First-principles data

aluminum nitride (AlN), Be(Al), charge 0, C3v symmetry, atom: the defect's Be, with 3 N as neighbours by PBEsol at r2SCAN's lattice → highest local vibrational mode (LVM) frequency with only this atom allowed to move 624 cm-1